HSE06 run on Sc3Lu3Gd10O24 (space group R3) finished: calculated E_g = 5.04 eV
r2SCAN+rVV10 run on In31AuP31I (space group R3m) finished: calculated E_g = 0.64 eV